Computed values

crystal  symmetry  method  result
ordered Ta0.75Nb0.25Mn2  P3m1, No. 156  DFT (r2SCAN)  density of states at the Fermi energy including spin-orbit interaction 0.75 per eV per atom; E_coh (SOC) 4.65 eV atom⁻¹
ScNi2IrB  P4/mmm, No. 123  DFT (r2SCAN)  density of states at the Fermi energy including spin-orbit interaction 0.35 per eV per atom; E_coh (SOC) 5.70 eV atom⁻¹
La2Ni3CuSn4  P-4m2, No. 115  DFT (r2SCAN)  density of states at the Fermi energy including spin-orbit interaction 0.50 per eV per atom
Li2Mg2NiPtIn2  P-4m2, No. 115  DFT (r2SCAN)  density of states at the Fermi energy including spin-orbit interaction 0.34 per eV per atom
Ti5Ir3  P4/mmm, No. 123  DFT (r2SCAN)  density of states at the Fermi energy including spin-orbit interaction 0.58 per eV per atom; E_coh (SOC) 6.10 eV atom⁻¹
Ba4AuBi2As2  C2/m, No. 12  r2SCAN+rVV10  density of states at the Fermi energy including spin-orbit interaction 0.11 per eV per atom
Au8Sn2Si  C2/m, No. 12  DFT (r2SCAN)  density of states at the Fermi energy including spin-orbit interaction 0.34 per eV per atom
CoPd9Au2  P4/mmm, No. 123  DFT (r2SCAN)  density of states at the Fermi energy including spin-orbit interaction 0.93 per eV per atom
Sr3Ni2Sb4  C2/m, No. 12  r2SCAN+rVV10  density of states at the Fermi energy including spin-orbit interaction 0.27 per eV per atom
La4Bi2SbAs  P2/m  r2SCAN+rVV10  density of states at the Fermi energy including spin-orbit interaction 0.12 per eV per atom
Ba3Pd4Bi2  C2/m, No. 12  r2SCAN+rVV10  density of states at the Fermi energy including spin-orbit interaction 0.24 per eV per atom
Ba12Au6Sn  Im-3  DFT (r2SCAN)  density of states at the Fermi energy including spin-orbit interaction 0.82 per eV per atom
ScMg5Au6  Immm, No. 71  DFT (r2SCAN)  density of states at the Fermi energy including spin-orbit interaction 0.35 per eV per atom
PtSbS4  C2/m, No. 12  r2SCAN+rVV10  density of states at the Fermi energy including spin-orbit interaction 0.65 per eV per atom
BaAg2AuBr8  P-1  r2SCAN+rVV10  density of states at the Fermi energy including spin-orbit interaction 0.29 per eV per atom
CaMgAuZn  F-43m  DFT (r2SCAN)  density of states at the Fermi energy including spin-orbit interaction 0.48 per eV per atom
Cs3AgSn2Cl9  P-3m1, No. 164  r2SCAN+rVV10  density of states at the Fermi energy including spin-orbit interaction 0.24 per eV per atom
Y2Ni3AuGe4  P-4m2, No. 115  DFT (r2SCAN)  density of states at the Fermi energy including spin-orbit interaction 0.43 per eV per atom
Ir2Cu3Zn4  C2/m  DFT (r2SCAN)  density of states at the Fermi energy including spin-orbit interaction 0.34 per eV per atom; E_coh (SOC) 3.51 eV atom⁻¹
CuAu5  P4/mmm, No. 123  DFT (r2SCAN)  density of states at the Fermi energy including spin-orbit interaction 0.29 per eV per atom
LaNiSn  P-62m, No. 189  DFT (r2SCAN)  density of states at the Fermi energy including spin-orbit interaction 0.24 per eV per atom
HfTaNiP  P21/m, No. 11  DFT (r2SCAN)  density of states at the Fermi energy including spin-orbit interaction 0.60 per eV per atom; E_coh (SOC) 6.25 eV atom⁻¹
HfPd9In2  P4/mmm, No. 123  DFT (r2SCAN)  density of states at the Fermi energy including spin-orbit interaction 0.46 per eV per atom
IrInSn  F-43m, No. 216  DFT (r2SCAN)  density of states at the Fermi energy including spin-orbit interaction 0.51 per eV per atom